DFT results

r²SCAN predicts that Br2 Li1 Rb1 in Immm, no. 71 (at a pressure of 1.5 GPa) has a lattice constant a of 4.194 Å, a lattice constant b of 7.300 Å, a lattice constant c of 15.30 Å, a density of 3.576 g/cm³, a mean distance to the nearest neighbour of 2.696 Å and a shortest distance from Br to its first shell of neighbours of 2.454 Å.